{"compound": "Pd2B", "space_group": "Pnnm", "system": "(110) surface, 3.5 Å film", "method": "DFT (r2SCAN)", "γ_surf [J m⁻²]": 1.45}
{"compound": "Zn4Ca5Ge", "space_group": "P4/mmm", "system": "(110) surface, 7.6 Å thick layer", "method": "DFT (r2SCAN)", "γ_surf [J m⁻²]": 0.75}